Computed values

formula, symmetry, case, method, remark, result
ordered Ge0.25Si0.75, Pmmn, "(001) surface, d_slab = 21.9 Å, hydrogen termination", r2SCAN, doubtful: the cell's symmetry or starting geometry may have kept it from a lower structure, surface energy relative to the bulk and H2 molecules 0.624 J/m²
ordered In0.125Ga0.75Al0.125Sb, P1, "neutral gallium-site vacancy (V_{Ga}) (site 1 of 6), 32-atom cell, chemical potentials of the pure elements", r2SCAN, doubtful, defect formation energy 2.28 eV
Ti2Nb4N3, Cm, "hafnium replacing niobium (Hf_{Nb}) (site 3 of 3), substituted fraction x = 1/12", HSE06, -, substitution energy -0.07 eV
TiCrN, P4/nmm, -, PET-OMat-S (machine-learned potential), -, energy of formation -1.15 eV per atom
zinc-blende cadmium sulphide, -, "silicon replacing cadmium (Si_{Cd}), substituted fraction x = 1/16", r²SCAN+rVV10, -, substitution energy 2.79 eV
V4WRu, -, "(110) slab, approximately 8 Å thick, with Os on the outermost Ru sites", HSE06, -, calculated band gap 0.00 eV
K4HgP2, R-3m, "(11-20) surface, film 8.4 angstroms in thickness", PBE0@PBE, -, calculated band gap 1.59 eV
SrNi4O8, R-3m, -, LDA, -, density of states within about 0.4 eV of the Fermi level 0.695 states/eV per atom; spin polarisation near the Fermi level 36.18 %; largest spin moment on one atom 0.887 μB